{"formula": "HfCp2(NH)Cl adsorbed on Hf/N-terminated HfN(100)", "xc": "rev-vdW-DF2", "minimum adsorbate–surface Hf–N distance [angstrom]": 2.24, "shortest bond between an Hf atom of the adsorbate and an Hf atom of the surface [angstrom]": 3.14, "minimum adsorbate–surface C–Hf distance [angstrom]": 2.69, "minimum adsorbate–surface Cl–Hf distance [angstrom]": 2.55, "minimum adsorbate–surface N–Hf distance [angstrom]": 2.06, "length of the longest Hf-C bond within the adsorbed species [angstrom]": 2.61}